Computed values

We ran r²SCAN on Pd₈Al₂B (space group C2/m, monoclinic) and found that its real part ε1 of the complex permittivity for 633 nm light is -5.2 and its ε″(633 nm) is 18. We ran r²SCAN on SrTaTeO₆ (space group P-31c, trigonal) and found that its real part ε1 of the complex permittivity for 633 nm light is 5.6 and its ε″(633 nm) is 0.03. When IrO₂F (space group Cc, monoclinic) is calculated with r²SCAN, the real part ε1 of the complex permittivity for 633 nm light is -2.9 and the ε″(633 nm) is 2.7. When CaIn₄ (space group Imma, orthorhombic) is calculated with r²SCAN, the real part ε1 of the complex permittivity for 633 nm light is -28 and the ε″(633 nm) is 17. We ran r²SCAN on Ni₉Sn₂Sb (space group P4/mmm, tetragonal) and found that its real part ε1 of the complex permittivity for 633 nm light is -13 and its ε″(633 nm) is 20. We ran r²SCAN on LaAu₂GaAl (space group P4/nmm, tetragonal) and found that its real part ε1 of the complex permittivity for 633 nm light is -1.9 and its ε″(633 nm) is 15. When SrPtAu₁₁ (space group C2/m, monoclinic) is calculated with r²SCAN, the real part ε1 of the complex permittivity for 633 nm light is -7.6 and the ε″(633 nm) is 14. We ran r²SCAN on Ti₃AuN (space group Cmcm, orthorhombic) and found that its real part ε1 of the complex permittivity for 633 nm light is -1.0 and its ε″(633 nm) is 24. We ran r²SCAN on ScHf₂Zr₃ (space group P-62m, hexagonal) and found that its real part ε1 of the complex permittivity for 633 nm light is 4.4 and its ε″(633 nm) is 32. We ran r²SCAN on Y₃Pt₂AuIn₃ (space group P-62m, hexagonal) and found that its real part ε1 of the complex permittivity for 633 nm light is 6.2 and its ε″(633 nm) is 23. We ran r²SCAN on TiMo₂Ge₆ (space group C222, orthorhombic) and found that its real part ε1 of the complex permittivity for 633 nm light is 14 and its ε″(633 nm) is 30. We ran r²SCAN on ScCu₂AgGa₂ (space group P-3m1, trigonal) and found that its real part ε1 of the complex permittivity for 633 nm light is -9.4 and its ε″(633 nm) is 11. We ran r²SCAN on Lu₂Pd₂Pb (space group P4/mbm, tetragonal) and found that its real part ε1 of the complex permittivity for 633 nm light is -2.2 and its ε″(633 nm) is 19. We ran r²SCAN on MoZn₂ (space group Fd-3m, cubic) and found that its real part ε1 of the complex permittivity for 633 nm light is 5.5 and its ε″(633 nm) is 25. When CaYRhPt (space group P4mm, tetragonal) is calculated with r²SCAN, the real part ε1 of the complex permittivity for 633 nm light is -11 and the ε″(633 nm) is 12. We ran r²SCAN on La₂Ni₆ZnGe (space group C2/m, monoclinic) and found that its real part ε1 of the complex permittivity for 633 nm light is -8.4 and its ε″(633 nm) is 20. When Ta₂InC (space group P6₃/mmc, hexagonal) is calculated with r²SCAN, the real part ε1 of the complex permittivity for 633 nm light is 7.7 and the ε″(633 nm) is 14. We ran r²SCAN on Mg₅ZrPd₆ (space group Immm, orthorhombic) and found that its real part ε1 of the complex permittivity for 633 nm light is -8.6 and its ε″(633 nm) is 14. We ran r²SCAN on AuGaAl (space group P4/nmm, tetragonal) and found that its real part ε1 of the complex permittivity for 633 nm light is -5.6 and its ε″(633 nm) is 9.9. When Lu₅Ge₃C (space group P6₃/mcm, hexagonal) is calculated with r²SCAN, the real part ε1 of the complex permittivity for 633 nm light is 6.2 and the ε″(633 nm) is 12. When RhPtZn (space group Pm, monoclinic) is calculated with r²SCAN, the real part ε1 of the complex permittivity for 633 nm light is -15 and the ε″(633 nm) is 21. We ran r²SCAN on Zr₄PdPt (space group Cmmm, orthorhombic) and found that its real part ε1 of the complex permittivity for 633 nm light is -4.2 and its ε″(633 nm) is 28. We ran r²SCAN on LaPd2Au (space group P4/mmm) and found that its real part ε1 of the complex permittivity for 633 nm light is 0.89 and its ε″(633 nm) is 17. When MgPtO₂ (space group Cmmm, orthorhombic) is calculated with r²SCAN, the real part ε1 of the complex permittivity for 633 nm light is -4.0 and the ε″(633 nm) is 4.8. We ran r²SCAN on SrPtIn₅ (space group P4/mmm, tetragonal) and found that its real part ε1 of the complex permittivity for 633 nm light is -17 and its ε″(633 nm) is 23. We ran r²SCAN on TiTaRh (space group Cmcm, orthorhombic) and found that its real part ε1 of the complex permittivity for 633 nm light is -0.93 and its ε″(633 nm) is 28. When Mg₂Cu₂Ga (space group Immm, orthorhombic) is calculated with r²SCAN, the real part ε1 of the complex permittivity for 633 nm light is -13 and the ε″(633 nm) is 9.4. We ran r²SCAN on Sc8As3Te4Se (space group R-3m) and found that its real part ε1 of the complex permittivity for 633 nm light is 4.6 and its ε″(633 nm) is 7.2. When Ag3Zn2In (space group Pmmn) is calculated with r²SCAN, the real part ε1 of the complex permittivity for 633 nm light is -20 and the ε″(633 nm) is 26. When 6H-CaAlSi is calculated with r²SCAN, the real part ε1 of the complex permittivity for 633 nm light is 5.0 and the ε″(633 nm) is 9.6. When V₄Mn₅Fe (space group P4/mmm, tetragonal) is calculated with r²SCAN, the real part ε1 of the complex permittivity for 633 nm light is 6.7 and the ε″(633 nm) is 17. We ran r2SCAN+rVV10 on La₈AsTe₄S₃ (space group R-3m, rhombohedral) and found that its real part ε1 of the complex permittivity for 633 nm light is 0.73 and its ε″(633 nm) is 2.5.